We ran r2SCAN + Landauer transport on S substituting for Al at the (211) twin boundary in θ-CuAl2 (1.36 solute atoms per nm²) (remark: this method missed its lab check on pure metals' clean boundaries; may include another fault beside the boundary; may not be converged) and found that its Δγ_GB (specific resistance change from the clean GB) is 0.151 fΩ m², its specific resistance (resistance × area) is 1.06 fΩ m², its mean reflection coefficient for electrons is 50.3 % and its ballistic Landauer conductance per unit area is 0.4728 ×10¹⁵ S/m². When t-phase HfO₂ (space group P42/nmc) (clamped to the polar phase's (011) plane at 0% biaxial strain, in its own lowest orientation) is calculated with DFT-r2SCAN (remark: not checked against measurements), the smallest pseudocubic lattice constant is 5.051 Å, the intermediate pseudocubic lattice parameter is 5.051 Å and the long-axis lattice parameter of the pseudocubic cell is 5.247 Å. When the cleavage of the In–O bond by aqueous F⁻ in the InF₂(H₂O)-OIn(OH)₂(H₂O) cluster model of In₂O₃ (3 further explicit waters, etchant at 1 mol/L, a path on which the metal first binds the new group) is calculated with PBE0-D3(BJ)/SMD//B3LYP-D4 (remark: this method missed its lab check; the metal has fewer neighbors than in many solids, so may react far more easily than its film; the metal may hold too few waters; ωB97M-V's barriers on metals are below measured ones; forms with a further bridge, which can be much lower, were left out), the Gibbs free energy barrier at 25 °C (largest rise from the reactants or any preceding minimum) is 48.5 kJ/mol and the common logarithm of the transition-state theory (TST) rate per bond per second in 1 molar etchant at 25 °C is 4.3. When the band of the rock of CH3 bonded to Si (the 3rd highest in wavenumber of 4 such; one mode per cell) at the reacting site after the step O-H* + SiMe3Cl → O-SiMe2Cl* + CH4 on (101) surface of α-cristobalite SiO₂ with 4.9 Q³ silanols/nm² (1.6 nm² cell) is calculated with r2SCAN+rVV10 (remark: not checked against measurements; the product may have lower forms), the integrated IR absorption intensity per cell, polarised along the surface normal is 1.6 km/mol. When Al(CH₃)₃Cl* dissociation to Al(CH₃)₃* + Cl* on the NiAl(110) surface exposing both Al and Ni is calculated with r2SCAN+rVV10//rev-vdW-DF2 (remark: this method puts whole depositions too far uphill), the surface reaction energy ΔE, each adsorbate in its own cell is -0.40 eV. When nitrogen substituting for oxygen in amorphous gallium zinc oxide with Ga:Zn = 2:1 (at an O site originally bonded to Ga at 1.84 Å, Ga at 1.88 Å, Zn at 1.96 Å, Fermi level at the conduction band minimum, against ½N2 and ½O2) is calculated with DD-PBE0 (remark: a learned potential made the glass; not checked against measurements, and a related check on crystals missed; a single hole may be bound too weakly; one site in one model), the defect formation energy E^f[X^q] for q = 0 is 4.83 eV. We ran PBE0-D3(BJ)//ωB97X-D3(BJ) on the gas-phase dissociative ionization e⁻ + AlMeBr2 → AlMeBr + Br⁺ + 2 e⁻ (remark: not checked against measurements) and found that its thermodynamic threshold (T = 0 K) is 16.02 eV. When the reaction Ru(CO)3(tmm·H)* + H2 → RuH(CO)3(tmm·H)* + H* (with that H on an atom that held the fragment) on β-Si3N4(0001) with 6.0 OH and 6.0 NH per nm², carrying the product of O-H* + Ru(tmm)(CO)3 → O-Ru(CO)3(tmm·H)* (1.50 nm² cell) is calculated with r2SCAN+rVV10 (remark: the slab has a lower form), the bond distance of the new H-O bond in the final state is 0.99 Å and the bond distance of the new Ru-H bond in the final state is 1.65 Å. We ran HSE06 ΔSCF on r2SCAN geometries on a Ga atom (with a share of the trapped electrons; neighbours O at 1.93, 1.94, 2.07 and 2.31 Å; nearest metal Ga at 2.49 Å; 4.91 Å from the defect) at an O vacancy holding one H (charge -1; as H on metal; the missing O was bonded to 2 Ga and 1 Zn; nearest metals Ga at 1.9 Å, Zn at 2.1 Å, Ga at 2.7 Å, Ga at 3.1 Å and Zn at 3.4 Å) in am-InGaZnO₄ (remark: not checked against measurements; a learned potential made the glass; it may ionize in a larger cell; metals trap two of the electrons, and in HSE06 such forms are almost never as stable as charge +1; without the cell's charged background, about 0.2 eV higher per unit of positive charge) and found that its Ga 2p chemical shift in binding energy, referenced to the average of all Ga sites in the defect-free film is -0.96 eV. We ran DFT-PBEsol on substitutional Ti on the Si site (TiSi) in 4H-silicon carbide (4H polytype, quasi-cubic (k) Si site, neutral) (remark: from a small supercell, whose images affect the defect strongly) and found that its Ti–C interatomic distance (3 closest C neighbours) is 1.99 Å, its Ti–C stretching force constant for the 3 nearest C neighbors is 12.1 eV/Å², its 4th shortest Ti–C interatomic distance is 2.02 Å and its bond-stretching force constant k between Ti and its 4th closest C atom is 10.7 eV/Å². When K on Ga's site in wurtzite GaN in P63mc (charge -2) is calculated with HSE06 (partly with r2SCAN force constants) + T-matrix (remark: not checked against measurements; the defect's scattering is probably a little low; a weak resonance can come from the cell's size), the phonon-scattering resonance frequency f_res is 2.9 THz. We ran RPBE on a single Zn adatom on bare θ-TaN(0001), ending in Ta (remark: the same calculation in r2SCAN+rVV10 missed its lab check on metal adatoms) and found that its adsorption energy relative to the free atom (negative = bound) is -1.399 eV. We ran DFT-HSE06 on Te-site I in free-standing 2H-MoTe₂ single layer (remark: a lower bound, as the guest's own compounds aren't counted; not checked against measurements) and found that its ΔH_f(q = 0), Mo-rich, I referenced to its elemental solid is 0.65 eV and its ΔH_f(q = 0), Te-rich, I referenced to its elemental solid is 1.15 eV. We ran rev-vdW-DF2 on an adlayer of Cp on Al/Ir-terminated IrAl(110) (1.79 nm² cell) (remark: not checked against measurements; a forced packing, past saturation) and found that its E_form per adsorbate (mean, 4.5 nm⁻², reference states CH₄(g), H₂(g)) is 5.51 eV. When the reaction Ru(tmm)(CO)3 → Ru(tmm)(CO)2* + CO (Ru(tmm)(CO)3 = tricarbonyl(trimethylenemethane)ruthenium) at a full inhibitor layer of butylphosphonic acid (bound by BuPO3H2 + OH* → PC4H10O3* + H2O; 5.4 per nm²) on a-Al₂O₃ with an OH site density of 7.2 sites/nm² (1.11 nm² cell) is calculated with ωB97M-V//r2SCAN+rVV10 (remark: not checked against measurements; a structure isn't fully relaxed; a surface atom is drawn up, over an unknown barrier; from a constrained structure, not a true saddle; one patch of a glass that a learned potential made; the reference layer relaxed to a lower form; the slab has a lower form), the transition-state level, with the zero of energy at the separated reactants is 14.81 eV, the activation energy from the adsorbed state is 15.43 eV and the shift of the transition-state energy by the inhibitor, inhibited less uninhibited surface, each at its best site is 14.10 eV. When an Al vacancy complexed with a H interstitial defect (V(Al)–Hᵢ) in wurtzite aluminum nitride (charge +1, spin 3/2, about Cs symmetry, nucleus: Al with 4 N at 1.87 to 1.88 Å, 1.88 Å from the atom with the most spin, mean of 2 alike, the higher in isotropic coupling's size of 2 such) is calculated with r2SCAN on HSE06 geometries (remark: a state with opposed spins is lower; the ground state is unsure), the integrated spin magnetization in the atom's Voronoi volume is -0.002 electrons.